Calculated properties

## hydroxylated α-Al2O3(0001) surface (15.3 bridging OH nm⁻²), reaction O-H* + Sb(NMe2)3 → O-Sb(NMe2)2* + HNMe2 (first ligand exchange), surface supercell of 1.37 nm²
ωB97M-V//r²SCAN+rVV10 results
remark: r2SCAN+rVV10 missed its lab check on barriers; includes a rearrangement after desorption
overall reaction barrier, maximum energy rise from any state to a subsequent state, including product desorption: 0.81 eV